First-principles data

According to rev-vdW-DF2, atomic B adsorbed on Si-terminated MnP-type RhSi(011) (axes b < a < c) has a closest B(ads)–Si(surf) contact of 1.95 Å and a closest B(ads)–Rh(surf) contact of 2.15 Å.
According to rev-vdW-DF2, BC on Ni/Si-terminated NiSi(111) has a closest B(ads)–Si(surf) contact of 2.01 Å, a closest B(ads)–Ni(surf) contact of 2.28 Å, a closest C(ads)–Si(surf) contact of 1.83 Å, a closest C(ads)–Ni(surf) contact of 2.10 Å and an internal B-C bond length of the adsorbate of 1.52 Å.
At the rev-vdW-DF2 level, BBB adspecies on the Si termination of C54 TiSi2(111) (remark: the surface itself rearranges) shows a closest B(ads)–Si(surf) contact of 1.97 Å, a closest B(ads)–Ti(surf) contact of 2.25 Å and a longest boron-boron bond length in the adsorbate of 1.66 Å.
According to rev-vdW-DF2, atomic B adsorbed on Ru/Si-terminated CsCl-type RuSi(110) has a closest B(ads)–Si(surf) contact of 1.95 Å and a closest B(ads)–Ru(surf) contact of 2.09 Å.